Crystal; Symmetry; lab value; Functional; Result
Ho3NTe3; P2_1/c; -; HSE06; "density 7.60 g/cm³; energy above competing phases 2 meV/atom"
rhombohedral LaAlO3; R-3c; density 6.51 g/cm³ (rhombohedral perovskite); r2SCAN; "density 6.51 g/cm³; energy above competing phases -69 meV/atom; cohesive energy 6.83 eV/atom"
Na2HgSnSe4; I-4; -; r2SCAN; "density 4.58 g/cm³; energy above competing phases 16 meV/atom; cohesive energy 2.75 eV/atom"
CaPdAl3; I4mm; -; r2SCAN; "density 3.85 g/cm³; energy above competing phases 64 meV/atom; cohesive energy 3.98 eV/atom; states at Fermi level 0.39 per eV per atom"
Sc2ZrO5; Pnma; -; r2SCAN; "density 5.18 g/cm³; energy above competing phases 132 meV/atom; cohesive energy 7.18 eV/atom"
CsVTeO6; Imma; -; r2SCAN; "density 5.36 g/cm³; energy above competing phases 33 meV/atom; cohesive energy 4.60 eV/atom"
ordered PbZr0.6Ti0.4O3; Cm; -; r2SCAN; "density 7.89 g/cm³; energy above competing phases 31 meV/atom; cohesive energy 5.94 eV/atom"
Sr3MgTa2O9; P-3m1; -; r2SCAN; "density 6.84 g/cm³; energy above competing phases 10 meV/atom; cohesive energy 6.55 eV/atom"
YRh3B2; P6/mmm; -; r2SCAN; "density 8.87 g/cm³; energy above competing phases 2 meV/atom; cohesive energy 6.24 eV/atom; states at Fermi level 0.36 per eV per atom"
MnGa3; P4_2/mnm; -; r2SCAN; "density 6.61 g/cm³; energy above competing phases 66 meV/atom; cohesive energy 3.03 eV/atom; states at Fermi level 0.14 per eV per atom"
Sr2Pd3Bi5; Cmc2_1; -; r2SCAN+rVV10; "density 9.87 g/cm³; energy above competing phases 38 meV/atom; cohesive energy 3.54 eV/atom"
ordered Mg0.2Cd0.8O; P-6m2; -; r2SCAN; "density 6.29 g/cm³; energy above competing phases 111 meV/atom; cohesive energy 3.50 eV/atom; states at Fermi level 0.04 per eV per atom"
CaZn2P2; P-3m1; -; r2SCAN+rVV10; "density 4.12 g/cm³; energy above competing phases -105 meV/atom; cohesive energy 3.38 eV/atom"
monoclinic N2O4; P2_1/c; N2O4 (solid, Im-3): density 1.979 g/cm³ (78 K); rev-vdW-DF2; "density 1.91 g/cm³; energy above competing phases -92 meV/atom"
Nb3Se4; P63/m; -; LDA; "density 6.81 g/cm³; energy above competing phases -44 meV/atom; states at Fermi level 0.47 per eV per atom"
Li6Ir2Zn; P-3m1; -; r2SCAN; "density 6.99 g/cm³; energy above competing phases 199 meV/atom; cohesive energy 2.82 eV/atom; states at Fermi level 0.41 per eV per atom"
hexagonal Li2O2; P6_3/mmc; density 2.31 g/cm³; r2SCAN; "density 2.39 g/cm³; energy above competing phases -34 meV/atom; cohesive energy 3.74 eV/atom"
BaNb7O9; P4/mmm; -; PBEsol; "density 7.18 g/cm³; energy above competing phases -4 meV/atom; states at Fermi level 0.28 per eV per atom"
AlSe; P6_3/mmc; -; rev-vdW-DF2; "density 3.50 g/cm³; energy above competing phases -5 meV/atom"
K3Ta3O6(BO3)2; P-62m; density 5.61 g/cm³ (single crystal, measured density); r2SCAN; "density 5.54 g/cm³; energy above competing phases -16 meV/atom; cohesive energy 6.51 eV/atom"
Ag2Sn2Te3; P2_1/c; -; r2SCAN+rVV10; "density 6.85 g/cm³; energy above competing phases 103 meV/atom; cohesive energy 3.07 eV/atom; states at Fermi level 0.05 per eV per atom"
Sc5SnTe5; C2/m; -; r2SCAN+rVV10; "density 5.46 g/cm³; energy above competing phases 19 meV/atom; cohesive energy 4.67 eV/atom; states at Fermi level 0.26 per eV per atom"
BaCu4As2; R-3m; -; r2SCAN; "density 7.18 g/cm³; energy above competing phases 47 meV/atom; cohesive energy 3.73 eV/atom; states at Fermi level 0.22 per eV per atom"
delafossite CuInO2; R-3m; -; r2SCAN; "density 6.39 g/cm³; energy above competing phases 21 meV/atom; cohesive energy 4.32 eV/atom"